Relaxed structures from a DFT study of these cases:
- an O vacancy with added H near the interface of orthorhombic Hf0.5Zr0.5O2(100) on amorphous Al2O3
- an O vacancy near the interface of orthorhombic Hf0.5Zr0.5O2(100) on amorphous Al2O3

They can include metastable forms and reference structures, such as a clean host or a free molecule. Learned potentials proposed many of the starting structures, and made any amorphous part.

A periodic cell (Al54HHf25O180Zr25, charge +2, net moment 1 μB), relaxed in r2SCAN:
285
Lattice="11.3069 0 0 0.0483 11.343 0 0 0 24.4208" pbc="T T T"
O 6.206 1.587 0.097
O 7.105 3.967 0.067
O 3.615 8.186 0.103
O 7.488 8.73 0.127
O 4.49 10.768 0.095
O 1.392 3.416 0.177
O 4.688 4.483 0.22
O 8.613 6.139 0.152
O 10.07 10.1 0.369
O 8.959 2.181 0.471
O 11.122 6.464 0.517
O 1.815 10.992 0.518
Zr 6.428 11.081 0.932
Zr 4.137 6.388 1.044
Zr 1.91 1.652 1.14
Zr 8.864 4.27 1.14
Zr 11.092 8.343 1.218
Hf 1.068 5.076 1.412
Hf 9.867 0.628 1.533
Hf 5.54 3.038 1.45
Hf 7.536 7.225 1.496
Hf 3.248 9.731 1.453
O 3.788 1.816 1.807
O 8.172 10.95 1.969
O 10.647 4.032 2.065
O 1.544 8.591 2.059
O 5.924 6.173 2.228
O 9.44 7.925 2.414
O 0.406 1.137 2.493
O 2.792 5.637 2.524
O 5.087 10.206 2.467
O 7.31 3.409 2.564
O 6.067 1.21 2.698
O 3.864 7.994 2.722
O 1.628 3.391 2.781
O 8.367 5.676 2.788
O 10.586 10.261 2.832
O 0.37 6.392 3.109
O 7.097 8.539 3.114
O 2.64 10.939 3.116
O 9.389 1.758 3.211
O 4.876 3.934 3.216
Zr 4.349 0.64 3.704
Zr 8.809 9.663 3.689
Zr 11.139 2.896 3.769
Zr 6.59 5.125 3.849
Zr 2.112 7.423 3.771
Hf 7.551 1.845 4.058
Hf 3.067 4.082 4.095
Hf 9.874 6.374 4.062
Hf 5.322 8.653 4.071
Hf 0.798 10.903 4.072
O 3.169 2.018 4.624
O 0.943 8.863 4.641
O 7.708 11.111 4.621
O 9.991 4.342 4.657
O 5.436 6.609 4.696
O 0.145 1.279 5.128
O 2.408 5.818 5.127
O 9.211 8.098 5.096
O 4.682 10.386 5.112
O 6.933 3.531 5.189
O 5.797 1.301 5.368
O 1.299 3.553 5.401
O 8.084 5.839 5.387
O 3.544 8.121 5.365
O 10.351 10.376 5.402
O 8.84 2.023 5.823
O 4.34 4.282 5.844
O 11.118 6.564 5.819
O 6.613 8.841 5.82
O 2.072 11.081 5.831
Zr 1.951 1.792 6.387
Zr 8.743 4.083 6.398
Zr 4.225 6.35 6.38
Zr 11.007 8.633 6.367
Zr 6.516 10.897 6.363
Hf 9.992 0.622 6.691
Hf 5.498 2.87 6.729
Hf 0.958 5.141 6.706
Hf 7.765 7.42 6.709
Hf 3.24 9.696 6.696
O 3.786 1.706 7.295
O 10.58 3.974 7.297
O 6.078 6.28 7.267
O 1.53 8.56 7.289
O 8.334 10.815 7.297
O 0.461 1.109 7.743
O 2.724 5.647 7.717
O 7.264 3.395 7.764
O 9.529 7.951 7.785
O 5.033 10.185 7.767
O 6.149 1.133 8.039
O 1.618 3.38 8.044
O 8.45 5.672 8.006
O 3.881 7.936 7.967
O 10.687 10.197 7.996
O 9.407 1.745 8.483
O 4.906 3.98 8.492
O 0.366 6.266 8.477
O 7.176 8.529 8.499
O 2.689 10.791 8.5
Zr 4.38 0.583 9.025
Zr 11.107 2.868 9.033
Zr 6.627 5.151 9.017
Zr 2.094 7.374 8.989
Zr 8.906 9.713 9.027
Hf 3.094 4.02 9.329
Hf 5.331 8.585 9.259
Hf 0.825 10.837 9.281
Hf 7.61 1.841 9.385
Hf 9.871 6.386 9.362
O 5.377 6.549 9.824
O 3.218 1.986 9.936
O 0.936 8.814 9.934
O 7.699 11.111 9.95
O 10.056 4.351 9.996
O 0.183 1.198 10.321
O 7.05 3.568 10.336
O 2.457 5.73 10.252
O 9.257 8.125 10.464
O 4.773 10.322 10.471
O 8.081 5.853 10.584
O 3.536 8.07 10.626
O 10.32 10.434 10.618
O 5.758 1.365 10.748
O 1.31 3.503 10.713
O 6.68 8.793 11.093
O 8.884 1.977 11.166
O 4.388 4.23 11.247
O 11.103 6.616 11.219
O 2.112 10.948 11.179
Zr 1.877 1.606 11.508
Zr 4.131 6.279 11.605
Zr 8.644 4.086 11.652
H 6.003 8.422 11.699
Zr 11.069 8.765 11.656
Zr 6.566 10.945 11.673
Hf 0.833 5.073 11.907
Hf 8.002 7.309 12.034
Hf 3.348 9.568 12.003
Hf 10.057 0.618 12.178
Hf 5.292 2.736 12.254
O 5.966 6.768 12.368
O 10.476 4.115 12.652
O 2.395 5.993 12.726
O 8.468 10.699 12.704
O 3.402 1.962 12.781
O 1.551 8.56 12.799
O 0.427 1.652 12.951
O 7.099 3.288 12.99
O 11.179 10.363 13.105
O 8.335 5.659 13.166
O 9.656 8.084 13.177
O 5.96 0.734 13.267
O 3.938 7.799 13.376
O 7.28 8.37 13.748
O 9.465 1.958 13.91
O 1.383 3.932 13.873
O 3.05 10.388 13.903
Al 10.998 2.99 13.963
Al 5.66 7.6 13.995
Al 2.176 7.19 14.061
Al 8.649 9.529 14.089
Al 2.865 2.908 14.187
O 4.423 3.756 14.156
Al 1.287 9.94 14.187
Al 7.957 2.687 14.392
O 0.348 6.426 14.515
Al 7.733 5.654 14.831
O 5.963 5.999 14.844
Al 10.199 7.382 14.793
Al 6.352 0.307 14.925
Al 4.473 5.103 15.25
O 2.807 5.834 15.321
O 1.737 8.466 15.296
Al 4.088 9.879 15.26
O 7.747 10.532 15.286
Al 0.998 4.987 15.416
O 10.057 9.087 15.394
O 6.983 1.797 15.497
O 8.157 4.077 15.466
O 5.256 8.515 15.496
O 2.247 2.185 15.562
O 10.846 3.872 15.605
O 0.838 10.995 15.621
O 8.905 6.634 15.741
O 5.006 11.289 15.869
Al 1.619 0.972 16.548
Al 11.025 10.021 16.573
Al 9.433 3.927 16.726
O 3.176 9.96 16.735
O 4.429 4.851 16.993
Al 2.18 8.608 17.035
Al 8.202 10.293 16.984
Al 6.109 8.149 17.061
Al 7.339 1.986 17.2
O 1.198 5.26 17.231
O 9.086 2.286 17.337
O 7.848 8.617 17.344
O 6.635 6.447 17.433
O 9.799 10.899 17.423
Al 2.943 5.656 17.553
Al 4.314 11.07 17.591
O 7.259 0.287 17.739
Al 8.555 6.882 17.711
O 0.418 1.361 17.79
O 3.145 7.378 17.784
O 0.679 9.179 17.803
O 2.801 0.772 17.866
O 6.446 3.217 17.894
Al 5.937 4.847 17.941
O 5.356 9.451 17.949
O 9.014 5.075 17.994
Al 10.065 1.134 18.341
O 10.328 7.166 18.261
Al 0.226 5.882 18.6
O 5.058 0.325 19.065
Al 1.626 1.136 19.195
Al 11.328 8.36 19.31
O 3.119 5.374 19.352
Al 6.895 0.14 19.465
O 1.233 7.048 19.46
Al 5.023 9.245 19.643
O 5.85 4.943 19.696
O 7.987 6.817 19.712
O 10.221 2.188 19.816
O 1.684 2.889 19.753
O 10.872 4.79 19.803
Al 3.074 7.269 19.801
O 8.858 0.239 19.89
O 5.012 7.503 19.876
O 3.234 9.23 19.854
Al 9.056 5.16 19.975
O 0.522 11.206 19.974
O 9.807 8.929 20.137
O 8.115 3.74 20.324
Al 3.07 3.9 20.277
O 6.851 1.643 20.378
O 4.46 2.848 20.359
Al 0.107 3.262 20.446
Al 6.313 6.464 20.355
O 6.462 10.043 20.361
O 2.739 0.574 20.525
Al 4.414 1.103 20.491
Al 6.282 3.386 20.505
Al 8.624 2.034 20.641
Al 10.26 10.607 20.663
Al 2.049 10.263 20.754
O 0.808 8.964 20.969
Al 8.902 7.719 21.156
O 9.311 6.016 21.58
O 3.031 7.196 21.8
O 4.996 0.308 21.98
O 2.531 4.317 21.958
O 0.237 2.792 22.143
O 6.415 6.263 22.089
O 7.735 8.717 22.055
Al 6.323 10.32 22.112
O 6.247 3.515 22.306
O 8.758 2.073 22.402
O 0.464 6.368 22.437
Al 0.272 8.126 22.41
O 2.771 10.118 22.423
O 10.279 10.601 22.407
O 5.289 8.912 22.537
Al 2.124 5.923 22.649
Al 3.586 8.576 22.802
Al 1.811 3.003 22.936
O 9.868 8.013 22.906
Al 3.637 0.15 23.127
Al 6.575 7.795 23.116
Al 10.056 6.019 23.299
O 2.745 1.619 23.404
Al 7.319 2.484 23.42
Al 10.2 2.485 23.418
Al 6.053 4.98 23.41
Al 8.842 9.605 23.407
O 7.444 10.9 23.374
O 10.033 4.24 23.778
O 0.815 8.957 23.828
Al 0.248 10.699 23.813
O 11.15 1.115 24.237
O 5.917 6.695 24.34
O 2.407 5.85 24.377

A periodic cell (Al54HHf25O180Zr25, charge -1), relaxed in r2SCAN:
285
Lattice="11.3069 0 0 0.0483 11.343 0 0 0 24.4208" pbc="T T T"
O 7.114 3.959 0.022
O 6.194 1.596 0.069
O 8.623 6.115 0.149
O 3.614 8.178 0.104
O 7.527 8.688 0.107
O 4.487 10.77 0.083
O 1.383 3.404 0.153
O 4.694 4.481 0.208
O 10.083 10.073 0.374
O 8.993 2.175 0.498
O 11.131 6.448 0.502
O 1.82 10.985 0.501
Zr 6.423 11.104 0.941
Zr 1.913 1.647 1.13
Zr 8.866 4.248 1.144
Zr 4.143 6.388 1.05
Zr 11.104 8.315 1.229
Hf 5.543 3.044 1.447
Hf 1.078 5.066 1.413
Hf 9.877 0.614 1.541
Hf 7.553 7.21 1.499
Hf 3.258 9.732 1.455
O 3.791 1.825 1.775
O 8.172 10.945 1.946
O 10.656 4.04 2.058
O 1.554 8.598 2.055
O 5.934 6.158 2.215
O 9.447 7.916 2.407
O 5.098 10.209 2.448
O 0.417 1.134 2.482
O 7.313 3.41 2.543
O 2.8 5.637 2.519
O 6.069 1.217 2.68
O 3.873 7.997 2.717
O 1.635 3.397 2.771
O 8.374 5.669 2.787
O 10.577 10.268 2.85
O 0.379 6.409 3.083
O 7.102 8.54 3.086
O 2.647 10.948 3.096
O 9.398 1.762 3.204
O 4.878 3.934 3.203
Zr 4.355 0.646 3.715
Zr 8.809 9.656 3.708
Zr 11.152 2.893 3.779
Zr 2.122 7.433 3.788
Zr 6.594 5.13 3.866
Hf 7.564 1.847 4.066
Hf 3.076 4.087 4.111
Hf 9.891 6.367 4.072
Hf 5.338 8.655 4.078
Hf 0.808 10.901 4.091
O 3.173 2.025 4.601
O 10.005 4.337 4.644
O 0.953 8.864 4.634
O 7.724 11.123 4.596
O 5.446 6.615 4.684
O 0.147 1.282 5.116
O 2.416 5.828 5.126
O 9.226 8.095 5.081
O 4.691 10.391 5.079
O 6.942 3.532 5.175
O 5.803 1.308 5.348
O 1.316 3.556 5.402
O 8.101 5.832 5.374
O 3.563 8.127 5.363
O 10.373 10.373 5.424
O 8.843 2.022 5.816
O 4.356 4.296 5.826
O 11.136 6.563 5.802
O 6.645 8.852 5.773
O 2.094 11.091 5.805
Zr 1.95 1.792 6.409
Zr 8.755 4.085 6.42
Zr 4.233 6.37 6.411
Zr 11.012 8.637 6.412
Zr 6.516 10.91 6.379
Hf 9.98 0.616 6.726
Hf 5.502 2.876 6.742
Hf 0.974 5.149 6.737
Hf 7.785 7.427 6.708
Hf 3.258 9.703 6.72
O 6.09 6.275 7.248
O 3.791 1.721 7.266
O 10.592 3.984 7.286
O 1.543 8.576 7.281
O 8.324 10.822 7.29
O 0.456 1.116 7.722
O 2.748 5.659 7.72
O 5.046 10.208 7.71
O 7.266 3.417 7.757
O 9.544 7.943 7.756
O 6.159 1.154 8.01
O 8.463 5.677 7.989
O 3.907 7.956 7.98
O 10.648 10.211 8.033
O 1.617 3.396 8.057
O 7.193 8.526 8.423
O 9.4 1.769 8.476
O 4.901 3.973 8.482
O 0.389 6.287 8.453
O 2.678 10.816 8.458
Zr 4.398 0.577 9.027
Zr 6.64 5.152 9.02
Zr 2.139 7.399 9.026
Zr 11.111 2.869 9.067
Zr 8.839 9.738 9.11
Hf 0.833 10.829 9.3
Hf 7.609 1.84 9.436
Hf 3.105 4.009 9.381
Hf 9.899 6.404 9.361
Hf 5.415 8.55 9.36
O 5.371 6.517 9.826
O 3.181 1.961 9.918
O 0.92 8.806 9.899
O 10.065 4.377 9.983
O 7.697 11.177 9.961
O 0.201 1.207 10.29
O 2.434 5.738 10.258
O 4.787 10.27 10.305
O 7.026 3.594 10.354
O 9.32 8.124 10.418
O 8.068 5.904 10.552
O 10.31 10.453 10.644
O 5.712 1.395 10.675
O 1.317 3.486 10.737
O 3.535 8.083 10.657
O 6.786 8.87 10.992
O 2.071 10.906 11.148
O 8.901 2.037 11.163
O 4.362 4.251 11.216
O 11.136 6.612 11.195
Zr 1.885 1.535 11.54
Zr 4.118 6.317 11.635
Zr 8.631 4.179 11.669
Zr 11.086 8.772 11.665
Zr 6.359 10.884 11.731
Hf 0.836 5.069 11.905
Hf 7.881 7.449 11.957
Hf 3.48 9.645 12.096
Hf 9.971 0.604 12.197
Hf 5.32 2.749 12.199
H 4.483 11.236 12.274
O 5.933 6.791 12.366
O 10.471 4.137 12.647
O 8.442 10.698 12.729
O 3.397 2.069 12.763
O 2.39 5.951 12.763
O 1.489 8.533 12.839
O 0.379 1.65 12.942
O 7.071 3.451 12.97
O 8.362 5.735 13.118
O 9.668 8.115 13.136
O 11.139 10.381 13.128
O 6.224 0.997 13.247
O 3.865 7.774 13.435
O 7.365 8.284 13.834
O 9.396 1.999 13.907
Al 10.95 2.99 13.94
O 1.359 3.908 13.924
Al 5.644 7.745 13.929
O 2.922 10.422 13.937
Al 2.131 7.202 14.054
Al 8.659 9.531 14.082
Al 2.887 2.953 14.197
O 4.423 3.824 14.157
Al 1.229 9.91 14.189
Al 7.846 2.693 14.347
O 0.314 6.396 14.487
Al 7.698 5.716 14.744
Al 10.168 7.365 14.733
O 5.949 6.082 14.825
Al 6.387 0.302 14.851
Al 4.204 9.94 15.1
Al 4.486 5.181 15.22
O 1.616 8.435 15.323
O 7.793 10.555 15.302
O 8.064 4.116 15.421
Al 0.954 4.981 15.407
O 2.777 5.842 15.382
O 10.041 9.055 15.416
O 6.968 1.797 15.537
O 5.274 8.513 15.518
O 2.349 2.137 15.561
O 10.793 3.882 15.589
O 0.803 10.981 15.644
O 8.918 6.597 15.742
O 5.06 11.335 15.864
Al 1.671 0.924 16.507
Al 9.354 3.983 16.648
O 3.239 9.938 16.605
Al 11.031 9.968 16.585
O 4.457 4.878 16.969
Al 6.135 8.149 17.026
Al 2.21 8.634 16.986
Al 8.228 10.302 16.986
Al 7.319 1.979 17.215
O 1.17 5.227 17.229
O 9.072 2.327 17.279
O 6.651 6.457 17.445
O 7.873 8.625 17.352
Al 2.928 5.659 17.469
O 9.835 10.907 17.459
Al 4.344 11.022 17.534
O 0.479 1.41 17.746
Al 8.563 6.875 17.669
O 7.318 0.289 17.79
O 3.1 7.376 17.794
O 0.714 9.171 17.829
O 2.8 0.673 17.864
Al 5.95 4.853 17.921
O 5.365 9.426 17.946
O 6.446 3.204 17.972
O 8.969 5.069 17.989
Al 10.124 1.216 18.183
O 10.331 7.138 18.262
Al 0.22 5.844 18.601
O 5.063 0.297 19.035
Al 1.643 1.095 19.176
O 3.102 5.343 19.301
Al 0.037 8.331 19.31
Al 6.896 0.095 19.495
O 1.211 6.994 19.498
Al 4.994 9.222 19.624
O 5.849 4.954 19.682
O 7.982 6.81 19.724
O 10.176 2.087 19.767
O 1.659 2.846 19.75
O 10.84 4.722 19.771
Al 3.056 7.236 19.764
O 3.214 9.207 19.837
O 4.986 7.484 19.878
Al 9.032 5.133 19.955
O 0.525 11.192 19.976
O 8.739 0.149 20.082
O 9.825 8.902 20.135
Al 3.039 3.882 20.242
O 4.435 2.836 20.315
O 8.118 3.69 20.314
Al 6.308 6.47 20.345
O 6.792 1.624 20.386
Al 0.06 3.186 20.407
Al 6.265 3.376 20.436
O 6.409 10.006 20.374
O 2.754 0.551 20.516
Al 4.434 1.087 20.462
Al 8.584 1.958 20.645
Al 2.048 10.245 20.745
Al 10.242 10.593 20.662
O 0.821 8.941 20.971
Al 8.907 7.696 21.146
O 9.318 5.986 21.565
O 3.037 7.17 21.802
O 2.505 4.293 21.934
O 4.995 0.302 21.977
O 7.746 8.708 22.042
O 0.196 2.748 22.115
O 6.423 6.263 22.079
Al 6.316 10.303 22.118
O 6.203 3.532 22.257
O 8.721 2.064 22.411
O 0.467 6.347 22.433
Al 0.276 8.107 22.408
O 2.78 10.095 22.412
O 10.302 10.568 22.412
Al 2.126 5.899 22.643
O 5.294 8.894 22.56
Al 3.59 8.553 22.8
Al 1.774 2.977 22.907
O 9.871 7.985 22.893
Al 3.629 0.138 23.112
Al 6.593 7.785 23.115
Al 10.058 5.995 23.29
O 2.724 1.604 23.374
Al 7.25 2.501 23.355
Al 10.171 2.462 23.427
Al 6.045 4.986 23.394
Al 8.85 9.583 23.407
O 7.438 10.875 23.382
O 10.035 4.22 23.766
O 0.822 8.931 23.827
Al 0.254 10.674 23.817
O 11.146 1.092 24.224
O 5.917 6.687 24.329
O 2.418 5.835 24.37

A periodic cell (Al54HHf25O180Zr25, charge +3), relaxed in r2SCAN:
285
Lattice="11.3069 0 0 0.0483 11.343 0 0 0 24.4208" pbc="T T T"
O 6.195 1.571 0.096
O 7.096 3.949 0.083
O 8.607 6.121 0.144
O 3.611 8.172 0.107
O 7.501 8.702 0.113
O 4.485 10.749 0.099
O 1.386 3.396 0.179
O 4.681 4.467 0.21
O 8.93 2.16 0.45
O 10.067 10.088 0.37
O 11.113 6.448 0.514
O 1.803 10.98 0.526
Zr 6.413 11.074 0.931
Zr 4.13 6.371 1.039
Zr 1.895 1.633 1.146
Zr 8.854 4.261 1.137
Zr 11.078 8.325 1.221
Hf 5.527 3.025 1.445
Hf 1.059 5.059 1.411
Hf 9.853 0.613 1.533
Hf 7.524 7.212 1.488
Hf 3.232 9.717 1.455
O 3.773 1.798 1.813
O 8.157 10.933 1.969
O 10.636 4.013 2.061
O 1.523 8.591 2.068
O 5.908 6.16 2.219
O 9.419 7.916 2.414
O 0.388 1.124 2.5
O 2.775 5.629 2.526
O 5.063 10.203 2.482
O 7.291 3.401 2.569
O 6.052 1.197 2.693
O 3.843 7.985 2.722
O 1.612 3.377 2.78
O 8.352 5.665 2.776
O 10.562 10.256 2.841
O 0.349 6.389 3.101
O 7.069 8.528 3.106
O 2.62 10.927 3.126
O 9.366 1.75 3.202
O 4.853 3.921 3.212
Zr 4.326 0.638 3.7
Zr 8.777 9.66 3.683
Zr 11.118 2.886 3.763
Zr 6.565 5.119 3.838
Zr 2.091 7.418 3.767
Hf 9.85 6.376 4.049
Hf 7.528 1.839 4.051
Hf 3.046 4.077 4.092
Hf 5.295 8.656 4.069
Hf 0.779 10.889 4.079
O 3.139 2.009 4.633
O 7.677 11.107 4.625
O 9.971 4.34 4.651
O 5.401 6.608 4.683
O 0.917 8.851 4.657
O 0.12 1.271 5.136
O 2.379 5.815 5.125
O 9.182 8.095 5.092
O 4.651 10.388 5.138
O 6.904 3.526 5.188
O 5.763 1.301 5.356
O 1.266 3.551 5.394
O 8.055 5.834 5.359
O 3.505 8.128 5.369
O 10.324 10.372 5.412
O 8.82 2.022 5.813
O 4.301 4.277 5.842
O 11.089 6.566 5.816
O 6.577 8.844 5.81
O 2.041 11.069 5.854
Zr 1.917 1.785 6.378
Zr 8.715 4.087 6.37
Zr 4.199 6.357 6.368
Zr 10.977 8.632 6.364
Zr 6.472 10.9 6.359
Hf 9.959 0.622 6.687
Hf 5.464 2.866 6.715
Hf 0.926 5.14 6.687
Hf 7.731 7.418 6.68
Hf 3.226 9.69 6.724
O 6.054 6.252 7.235
O 3.747 1.704 7.31
O 10.546 3.993 7.291
O 1.488 8.585 7.348
O 8.306 10.808 7.28
O 2.685 5.653 7.708
O 0.423 1.107 7.763
O 7.234 3.4 7.759
O 9.49 7.952 7.772
O 5.011 10.189 7.827
O 6.112 1.143 8.016
O 1.573 3.379 8.026
O 8.428 5.669 7.97
O 3.872 7.926 7.957
O 10.662 10.171 8.018
O 9.366 1.766 8.463
O 4.869 3.977 8.48
O 0.328 6.301 8.481
O 7.14 8.501 8.456
O 2.649 10.794 8.534
Zr 4.336 0.589 9.023
Zr 11.047 2.895 9.015
Zr 6.599 5.151 8.973
Zr 2.09 7.361 8.956
Zr 8.835 9.71 8.991
Hf 3.052 4.011 9.296
Hf 9.819 6.396 9.335
Hf 5.335 8.578 9.341
Hf 0.77 10.888 9.291
Hf 7.561 1.894 9.36
O 5.355 6.524 9.814
O 3.163 1.993 9.938
O 7.68 11.179 9.89
O 10.003 4.389 9.988
O 2.403 5.706 10.232
O 1.12 8.89 10.18
O 0.104 1.238 10.344
O 6.965 3.597 10.353
O 8.016 5.883 10.534
O 3.514 7.995 10.546
O 9.214 8.136 10.453
O 4.613 10.312 10.589
O 10.278 10.436 10.568
O 5.713 1.348 10.696
O 1.236 3.53 10.679
O 6.627 8.862 11.01
O 8.843 2.048 11.129
O 11.055 6.678 11.229
O 1.987 11.058 11.215
O 4.289 4.172 11.25
Zr 1.826 1.701 11.51
Zr 6.533 10.866 11.529
Zr 8.591 4.148 11.642
Zr 4.115 6.239 11.57
Zr 10.913 8.789 11.64
Hf 2.957 9.434 11.796
Hf 0.803 5.124 11.867
Hf 7.77 7.367 11.931
Hf 10.024 0.7 12.118
Hf 5.269 2.707 12.211
O 5.905 6.612 12.381
O 10.438 4.177 12.636
O 8.395 10.771 12.564
O 2.349 6.083 12.674
O 3.375 1.881 12.839
O 0.391 1.683 12.954
O 7.055 3.259 12.968
O 1.379 8.612 12.961
O 8.287 5.729 13.12
O 10.999 10.406 13.089
O 5.88 0.551 13.209
O 3.911 7.886 13.242
O 9.5 8.177 13.27
H 3.557 0.033 13.613
O 7.036 8.528 13.591
O 3.392 10.427 13.703
O 1.38 3.972 13.785
O 9.441 1.99 13.862
Al 10.969 3.039 13.925
Al 5.571 7.572 13.945
Al 8.435 9.578 13.853
O 4.44 3.749 14.116
Al 2.234 7.186 14.087
Al 2.857 2.968 14.158
Al 0.828 9.76 14.339
Al 7.927 2.678 14.363
O 0.435 6.487 14.576
Al 7.754 5.666 14.801
O 5.983 6.001 14.843
Al 10.247 7.401 14.796
Al 6.32 0.221 14.876
Al 4.518 5.072 15.248
O 7.821 10.49 15.237
O 2.861 5.804 15.251
O 2.2 8.563 15.298
Al 3.922 9.691 15.331
O 6.973 1.722 15.436
O 8.17 4.073 15.425
Al 1.055 4.98 15.406
O 10.764 8.999 15.392
O 5.187 8.408 15.506
O 2.208 2.352 15.577
O 10.868 3.898 15.572
O 0.976 11.03 15.632
O 8.924 6.68 15.701
O 4.971 11.175 15.809
Al 1.681 1.069 16.539
Al 9.45 3.907 16.693
Al 11.218 10.098 16.733
O 3.211 9.984 16.914
O 4.462 4.812 16.989
Al 6.134 8.103 17.033
Al 8.227 10.264 16.959
Al 7.37 1.946 17.137
O 1.267 5.231 17.225
Al 2.299 8.577 17.159
O 9.121 2.248 17.277
O 7.903 8.583 17.27
O 6.683 6.416 17.424
O 9.827 10.85 17.392
Al 3 5.588 17.622
Al 4.375 11.123 17.568
O 7.292 0.258 17.699
Al 8.596 6.863 17.711
O 2.884 0.9 17.827
O 0.438 1.257 17.788
O 6.501 3.198 17.812
O 3.243 7.305 17.822
Al 5.986 4.816 17.923
O 0.805 9.169 17.91
O 5.452 9.426 17.943
O 9.067 5.061 17.961
Al 10.064 1.107 18.34
O 10.381 7.154 18.252
Al 0.264 5.853 18.582
O 5.115 0.339 19.038
Al 1.677 1.106 19.189
Al 6.931 0.122 19.44
O 3.171 5.322 19.398
Al 0.073 8.308 19.355
O 1.288 6.996 19.459
Al 5.07 9.2 19.623
O 5.901 4.902 19.677
O 8.031 6.796 19.694
O 8.906 0.221 19.84
O 10.243 2.182 19.787
O 1.709 2.852 19.758
O 10.905 4.77 19.791
Al 3.131 7.22 19.848
O 5.062 7.464 19.889
O 3.28 9.178 19.863
Al 9.097 5.145 19.974
O 0.565 11.183 19.994
O 9.846 8.905 20.139
O 8.149 3.729 20.317
Al 3.096 3.848 20.31
Al 6.361 6.422 20.349
O 6.894 1.625 20.356
O 4.498 2.82 20.379
Al 0.131 3.239 20.442
O 6.484 10.04 20.353
O 2.797 0.519 20.482
Al 4.463 1.075 20.483
Al 6.316 3.364 20.528
Al 8.655 2.026 20.632
Al 10.294 10.586 20.661
Al 2.088 10.223 20.751
O 0.848 8.919 20.981
Al 8.93 7.705 21.161
O 9.338 6 21.574
O 3.066 7.159 21.814
O 5.02 0.289 21.982
O 2.54 4.286 21.972
O 7.751 8.703 22.042
O 0.243 2.771 22.139
O 6.455 6.23 22.084
Al 6.343 10.299 22.108
O 6.284 3.488 22.317
O 8.777 2.045 22.39
O 0.478 6.35 22.44
Al 0.287 8.107 22.429
O 2.792 10.097 22.423
O 10.293 10.583 22.404
O 5.309 8.892 22.536
Al 2.135 5.896 22.654
Al 3.61 8.557 22.806
Al 1.812 2.978 22.944
O 9.878 7.996 22.906
Al 3.654 0.134 23.122
Al 6.592 7.769 23.106
Al 10.063 6 23.301
O 2.743 1.591 23.399
Al 7.355 2.453 23.447
Al 10.205 2.469 23.413
Al 6.063 4.958 23.412
Al 8.846 9.588 23.408
O 7.452 10.885 23.378
O 10.032 4.221 23.778
O 0.818 8.945 23.842
Al 0.248 10.686 23.82
O 11.143 1.104 24.245
O 5.909 6.678 24.326
O 2.4 5.83 24.383
